DFT results

Compound; Symmetry; Method; Result
Cd₆SeTe₅; #146; Stillinger-Weber (force field); average volume per atom 32.9 Å3/atom
BaCaAgAuBi2; C2/m; DFT (PBEsol); "average nearest-neighbor distance around Au (CN = 3) 2.831 angstrom; average nearest-neighbor distance around Ag (CN = 3) 2.845 angstrom"